Task: estimate the r²SCAN result for Ge₃SiTi₂ [C222₁] (remark: −1.47 eV on another face).
Answer: adsorption energy of O by r2SCAN -1.873 eV

Task: estimate the r²SCAN result for Al₆PrY [P6̄m2] (remark: 4f moments left out).
Answer: magnetic moment 0.00 μB/atom